Calculated properties

When KLi3Nb4O8 (P-3m1) is calculated with r2SCAN, the E_f is -2.5 eV atom⁻¹.

When PrPdCu4 (F-43m) is calculated with BEEF-vdW, the E_f is -0.3 eV atom⁻¹.

When YPdPo (F-43m) is calculated with r²SCAN+rVV10, the E_f is -0.9 eV atom⁻¹.

When Rh3Zn2Ge (P4/nmm) is calculated with r2SCAN, the E_f is -0.6 eV atom⁻¹.

We ran r2SCAN on tetragonal Ba2YCu3O6 and found that its E_f is -2.1 eV atom⁻¹.

We ran r2SCAN on K3Bi4Te8 (P-3m1) and found that its E_f is -0.6 eV atom⁻¹.

We ran r2SCAN on Sr2NiNbO6 (I4/m) and found that its E_f is -2.7 eV atom⁻¹.

We ran r2SCAN on In2Ti2O7 (Fd-3m) and found that its E_f is -2.5 eV atom⁻¹.

We ran r²SCAN+rVV10 on ThSnF6 (P21) and found that its E_f is -3.7 eV atom⁻¹.

We ran r2SCAN on Li2MoN2 (P63/mmc) and found that its E_f is -0.8 eV atom⁻¹.

We ran r2SCAN on Cs3NbO4 (P21/m) and found that its E_f is -2.4 eV atom⁻¹.

When NiSi2 (Pnnm) is calculated with r2SCAN, the E_f is -0.2 eV atom⁻¹. Measurements on NiSi2 (Fm-3m) find a formation enthalpy of -86.5 kJ/mol (298 K).

When Os6B6H (P31m) (no spin) is calculated with r2SCAN, the E_f is -0.1 eV atom⁻¹.

When ErGa2Al2 (I4/mmm) is calculated with r2SCAN, the E_f is -0.4 eV atom⁻¹.

We ran r2SCAN on SrIr2 (Fd-3m) (no spin) and found that its E_f is -0.3 eV atom⁻¹.

When AgPt7O16 (P-1) is calculated with r2SCAN, the E_f is -0.5 eV atom⁻¹.